Computed values

crystal  symmetry  case  theory  remark  result
BN  F-43m  C on B's site next to a vacancy of N, charge +1, spin 1/2, about C3v symmetry, nucleus: B with 4 N at 1.55 to 1.59 Å, 2.54 Å from the atom with the most spin, mean of 6 alike  PBEsol on HSE06 geometries  -  isotropic ¹¹B hyperfine coupling a 1.48 MHz; axial ¹¹B hyperfine coupling b (A∥ = a + 2b) 1.01 MHz; quadrupole coupling eQVzz/h of ¹¹B 0.42 MHz; net spin on the atom (in its Voronoi cell) 0.002 electrons
bare buckled-dimer Si(100)-p(2×2) surface  -  band of the bend of CH bonded to two C and Hf (mixed with the skeletal bend at CH bonded to two C and Hf; the 6th highest in wavenumber of 6 such; 4 modes per cell) at the reacting site after the step HfCp(NMe2)3 → Hf(C5H5)(NMe2)2* + NMe2*, simulation cell of 1.2 nm²  r²SCAN+rVV10  the product may have lower forms  harmonic wavenumber (intensity-weighted mean) 840 cm-1; harmonic wavenumber with D in place of H 647 cm-1